Computed values

Within HISS, RuRh2Ga3 (P4/mmm) is found to have a density of states within about 0.4 eV of the Fermi level of 0.159 states/eV per atom. V₃Mn₆AlGa₂ (Immm) was studied in r2SCAN+rVV10 (remark: doubtful), where its density of states within about 0.4 eV of the Fermi level equals 0.461 states/eV per atom, its spin polarisation near the Fermi level equals 7.22 % and its largest spin moment on one atom equals 3.418 μB.